{"formula": "phosphosilicate glass (PSG) with P:Si = 1:8 (Si₃₂P₄O₇₄ model)", "case": "reaction P=O + H2 → P(H)-OH of one molecule with one P=O bond, at one 1.45 Å bond picked as typical, with the attacked P bonded to O at 1.45, O at 1.55, O at 1.58 and O at 1.58 Å, and the double bond's O to 1 P, at the transition state", "xc": "r²SCAN+rVV10", "remark": "the glass is a bond-switching model", "net charge on the attacked P by Bader partitioning [e]": 3.66, "atoms-in-molecules (AIM) charge of the double bond's oxygen [e]": -1.39, "QTAIM charge of the molecule's attacking H atom [e]": -0.44, "Bader charge q(H) of the transferred atom [e]": 0.46}